Task: estimate the GW (G0W0 from PBEsol) result for Y3AlN4 (Pm).
Answer: calculated smallest direct gap 2.479 eV

Q: What does LDA give for InGaO3 (Cm) (+2% uniaxial deformation along [001])?
A: The energy relative to the unstrained cell is 2.284 meV/atom and the uniaxial stress, positive in tension is 3.103 GPa.

Q: What does r²SCAN give for a sheet of MoSeTe (under an in-plane biaxial strain of +4.8%)?
A: The energy relative to the unstrained cell is 55.73 meV/atom and the mean in-plane stress, positive in tension is 4.993 N/m.

Task: estimate the r²SCAN+D3(BJ) result for Al2AsSb (R3m) (remark: doubtful: it includes the strain energy of another functional's geometry).
Answer: formation energy -0.4 eV/atom

Task: estimate the GGA-PBEsol result for K2PdC2 (P-3m1) (in the Rb2PdC2 lattice).
Answer: lowest optical phonon at the zone centre (negative if imaginary) 43.45 cm⁻¹

Task: estimate the GGA-PBE result for Sr4AuInN2 (Amm2) (+2.4% uniaxial strain along [100]).
Answer: density of states within about 0.2 eV of the Fermi level 0.264 states/eV per atom, energy relative to the unstrained cell 3.100 meV/atom and uniaxial stress, positive in tension 1.677 GPa

Q: What does revTPSS give for ZrV5CN5 (P3m1) (+1% biaxial strain in the (0001) plane)?
A: The density of states within about 0.4 eV of the Fermi level is 0.447 states/eV per atom.

Task: estimate the GFN1-xTB (tight binding) result for GeSi4 (R3m) (+3% uniaxial deformation along [0001]).
Answer: calculated smallest direct gap 0.923 eV

Q: What does GGA-PBEsol give for Nb3ZrO8 (I-42m)?
A: The lattice constant a is 5.011 Å, the lattice constant c is 10.12 Å and the density is 6.509 g/cm³.

Q: What does PET-OMat-S (machine-learned potential) give for Ta2VC3 (I4/mmm) (under biaxial strain of +0.75% in the (001) plane)?
A: The volume is 11 Å³/atom.

Q: What does WC give for NaBiSn2O6 (P4/mmm) (remark: doubtful)?
A: The hole mass (harmonic mean over directions) is 1.652 m_e.

Task: estimate the SevenNet-0 (machine-learned potential) result for InAgO (F-43m) (remark: without LO-TO splitting).
Answer: highest zone-center phonon frequency 130 cm-1